Simulation summary

Crystal; Symmetry; Case; Functional; Softest optical mode frequency at q = 0 (negative if unstable) [cm-1]
NiZr₃O; Cmcm, no. 63; under biaxial strain of +1.5% in the (010) plane, other dimensions fixed; PET-OMAD-S (machine-learned potential); 103.6
RhTi₂; I4/mmm, no. 139; -; r2SCAN meta-GGA; 173.8